Calculated properties

AuSn<sub>4</sub>(010) [Ccce]/GaP(110) [F-43m] stack; r2SCAN+rVV10 (remark: this method failed a lab check: work of separation); work of separation (WoS): 0.79 J/m2